First-principles data

crystal, case, method, remark, result
"free-standing TiO2 in the rutile structure (P42/mnm, (110) slab, thickness = 6 cation layers)", "1 Al (on Ti) + 1 H (interstitial) per 38 Å² 2×1 cell, clean faces, dopants at the film centre", r2SCAN+rVV10, not checked against measurements, ⟨ECoN⟩ of Al 5.9; average nearest-neighbor bond length of Al 1.912 Å; average q_Bader(Al) 2.53 e; shortest aluminum–hydrogen distance 2.32 Å; mean change in the vectors of bonds distant from the dopant sites 0.02 Å
"freestanding HfO2 membrane with (010) faces and 6 cation layers, derived from the polar oIII polymorph (Pca2_1)", "polarization along c, 2×1 supercell of 53 Å², unpassivated, 2 Al on Hf sites plus 1 V_O, dopants in the central layers", r2SCAN+rVV10, not checked against measurements; the doped film is only metastable, ⟨ECoN⟩ of Al 4.7; average nearest-neighbor bond length of Al 1.853 Å; average q_Bader(Al) 2.50 e; smallest aluminum–aluminum spacing 3.37 Å; min. V_O–Al spacing 2.12 Å; mean change in the vectors of bonds distant from the dopant sites 0.09 Å